compound; system; functional; remark; result
an isolated pair of neutral Sr and Ag atoms; lowest electronic state found, the interaction energy over the bare nuclei's repulsion; scalar-relativistic r2SCAN; not checked against measurements; "V(r)/[Z₁Z₂e²/(4πε₀r)] at a separation of 1.3 Å 0.00272; V(r)/[Z₁Z₂e²/(4πε₀r)] at a separation of 1.4 Å 0.00193; V(r)/[Z₁Z₂e²/(4πε₀r)] at a separation of 1.5 Å 0.00137; V(r)/[Z₁Z₂e²/(4πε₀r)] at a separation of 1.6 Å 0.000965; V(r)/[Z₁Z₂e²/(4πε₀r)] at a separation of 1.8 Å 0.000456; V(r)/[Z₁Z₂e²/(4πε₀r)] at a separation of 2 Å 0.000182"
isolated neutral C–Pd atom pair; lowest-lying state found, rV(r)/(Z_1Z_2) in atomic units; scalar-relativistic r2SCAN; not checked against measurements; "V(r)/[Z₁Z₂e²/(4πε₀r)] at a separation of 0.15 Å 0.343; V(r)/[Z₁Z₂e²/(4πε₀r)] at a separation of 0.2 Å 0.270; V(r)/[Z₁Z₂e²/(4πε₀r)] at a separation of 0.25 Å 0.212; V(r)/[Z₁Z₂e²/(4πε₀r)] at a separation of 0.3 Å 0.167; V(r)/[Z₁Z₂e²/(4πε₀r)] at a separation of 0.35 Å 0.132; V(r)/[Z₁Z₂e²/(4πε₀r)] at a separation of 0.4 Å 0.106"
isolated neutral B–V atom pair; lowest-lying state found, rV(r)/(Z_1Z_2) in atomic units; scalar-relativistic r2SCAN; not checked against measurements; "V(r)/[Z₁Z₂e²/(4πε₀r)] at a separation of 0.1 Å 0.511; V(r)/[Z₁Z₂e²/(4πε₀r)] at a separation of 0.125 Å 0.449; V(r)/[Z₁Z₂e²/(4πε₀r)] at a separation of 0.15 Å 0.397; V(r)/[Z₁Z₂e²/(4πε₀r)] at a separation of 0.2 Å 0.313; V(r)/[Z₁Z₂e²/(4πε₀r)] at a separation of 0.25 Å 0.245; V(r)/[Z₁Z₂e²/(4πε₀r)] at a separation of 0.3 Å 0.193"
isolated neutral Al–Ag atom pair; lowest-lying state found, rV(r)/(Z_1Z_2) in atomic units; scalar-relativistic r2SCAN; not checked against measurements; "V(r)/[Z₁Z₂e²/(4πε₀r)] at a separation of 0.2 Å 0.249; V(r)/[Z₁Z₂e²/(4πε₀r)] at a separation of 0.25 Å 0.191; V(r)/[Z₁Z₂e²/(4πε₀r)] at a separation of 0.3 Å 0.151; V(r)/[Z₁Z₂e²/(4πε₀r)] at a separation of 0.35 Å 0.123; V(r)/[Z₁Z₂e²/(4πε₀r)] at a separation of 0.4 Å 0.100; V(r)/[Z₁Z₂e²/(4πε₀r)] at a separation of 0.45 Å 0.0808"
an isolated pair of neutral H and Sn atoms; lowest electronic state found, the interaction energy over the bare nuclei's repulsion; scalar-relativistic r2SCAN; not checked against measurements; "V(r)/[Z₁Z₂e²/(4πε₀r)] at a separation of 0.6 Å 0.0560; V(r)/[Z₁Z₂e²/(4πε₀r)] at a separation of 0.7 Å 0.0398; V(r)/[Z₁Z₂e²/(4πε₀r)] at a separation of 0.8 Å 0.0284; V(r)/[Z₁Z₂e²/(4πε₀r)] at a separation of 0.9 Å 0.0195; V(r)/[Z₁Z₂e²/(4πε₀r)] at a separation of 1 Å 0.0125; V(r)/[Z₁Z₂e²/(4πε₀r)] at a separation of 1.1 Å 0.00706"
Y–Y pair (neutral atoms, isolated); lowest-lying state found, rV(r)/(Z_1Z_2) in atomic units; scalar-relativistic r2SCAN; not checked against measurements; "V(r)/[Z₁Z₂e²/(4πε₀r)] at a separation of 0.3 Å 0.130; V(r)/[Z₁Z₂e²/(4πε₀r)] at a separation of 0.35 Å 0.101; V(r)/[Z₁Z₂e²/(4πε₀r)] at a separation of 0.4 Å 0.0812; V(r)/[Z₁Z₂e²/(4πε₀r)] at a separation of 0.45 Å 0.0667; V(r)/[Z₁Z₂e²/(4πε₀r)] at a separation of 0.5 Å 0.0530; V(r)/[Z₁Z₂e²/(4πε₀r)] at a separation of 0.6 Å 0.0347"
isolated neutral Ge–Pd atom pair; lowest-lying state found, rV(r)/(Z_1Z_2) in atomic units; scalar-relativistic r2SCAN; not checked against measurements; "V(r)/[Z₁Z₂e²/(4πε₀r)] at a separation of 1.3 Å 0.00224; V(r)/[Z₁Z₂e²/(4πε₀r)] at a separation of 1.4 Å 0.00141; V(r)/[Z₁Z₂e²/(4πε₀r)] at a separation of 1.5 Å 0.000821; V(r)/[Z₁Z₂e²/(4πε₀r)] at a separation of 1.6 Å 0.000415; V(r)/[Z₁Z₂e²/(4πε₀r)] at a separation of 1.8 Å -5.5e-05; V(r)/[Z₁Z₂e²/(4πε₀r)] at a separation of 2 Å -0.000260"
isolated neutral Ga–Tc atom pair; lowest-lying state found, rV(r)/(Z_1Z_2) in atomic units; scalar-relativistic r2SCAN; "not checked against measurements; r2SCAN's free Tc atom has a configuration that isn't the lowest in CCSD(T)"; "V(r)/[Z₁Z₂e²/(4πε₀r)] at a separation of 1 Å 0.00736; V(r)/[Z₁Z₂e²/(4πε₀r)] at a separation of 1.1 Å 0.00516; V(r)/[Z₁Z₂e²/(4πε₀r)] at a separation of 1.2 Å 0.00362; V(r)/[Z₁Z₂e²/(4πε₀r)] at a separation of 1.3 Å 0.00252; V(r)/[Z₁Z₂e²/(4πε₀r)] at a separation of 1.4 Å 0.00170; V(r)/[Z₁Z₂e²/(4πε₀r)] at a separation of 1.5 Å 0.00112"
isolated neutral Ar–Zr atom pair; lowest-lying state found, rV(r)/(Z_1Z_2) in atomic units; scalar-relativistic r2SCAN; not checked against measurements; "V(r)/[Z₁Z₂e²/(4πε₀r)] at a separation of 0.25 Å 0.189; V(r)/[Z₁Z₂e²/(4πε₀r)] at a separation of 0.3 Å 0.149; V(r)/[Z₁Z₂e²/(4πε₀r)] at a separation of 0.35 Å 0.121; V(r)/[Z₁Z₂e²/(4πε₀r)] at a separation of 0.4 Å 0.0982; V(r)/[Z₁Z₂e²/(4πε₀r)] at a separation of 0.45 Å 0.0785; V(r)/[Z₁Z₂e²/(4πε₀r)] at a separation of 0.5 Å 0.0638"
an isolated pair of neutral He and Co atoms; lowest electronic state found, the interaction energy over the bare nuclei's repulsion; scalar-relativistic r2SCAN; not checked against measurements; "V(r)/[Z₁Z₂e²/(4πε₀r)] at a separation of 0.05 Å 0.689; V(r)/[Z₁Z₂e²/(4πε₀r)] at a separation of 0.07 Å 0.609; V(r)/[Z₁Z₂e²/(4πε₀r)] at a separation of 0.1 Å 0.512; V(r)/[Z₁Z₂e²/(4πε₀r)] at a separation of 0.125 Å 0.450; V(r)/[Z₁Z₂e²/(4πε₀r)] at a separation of 0.15 Å 0.399; V(r)/[Z₁Z₂e²/(4πε₀r)] at a separation of 0.2 Å 0.313"
isolated neutral C–Os atom pair; lowest-lying state found, rV(r)/(Z_1Z_2) in atomic units; scalar-relativistic r2SCAN; "not checked against measurements; lacks spin-orbit coupling, which matters here"; "V(r)/[Z₁Z₂e²/(4πε₀r)] at a separation of 0.8 Å 0.0150; V(r)/[Z₁Z₂e²/(4πε₀r)] at a separation of 0.9 Å 0.00933; V(r)/[Z₁Z₂e²/(4πε₀r)] at a separation of 1 Å 0.00555; V(r)/[Z₁Z₂e²/(4πε₀r)] at a separation of 1.1 Å 0.00295; V(r)/[Z₁Z₂e²/(4πε₀r)] at a separation of 1.2 Å 0.00116; V(r)/[Z₁Z₂e²/(4πε₀r)] at a separation of 1.3 Å -5.58e-05"
isolated neutral O–Si atom pair; lowest-lying state found, rV(r)/(Z_1Z_2) in atomic units; scalar-relativistic r2SCAN; not checked against measurements; "V(r)/[Z₁Z₂e²/(4πε₀r)] at a separation of 0.8 Å 0.0345; V(r)/[Z₁Z₂e²/(4πε₀r)] at a separation of 0.9 Å 0.0202; V(r)/[Z₁Z₂e²/(4πε₀r)] at a separation of 1 Å 0.00976; V(r)/[Z₁Z₂e²/(4πε₀r)] at a separation of 1.1 Å 0.00265; V(r)/[Z₁Z₂e²/(4πε₀r)] at a separation of 1.2 Å -0.00202; V(r)/[Z₁Z₂e²/(4πε₀r)] at a separation of 1.3 Å -0.00497"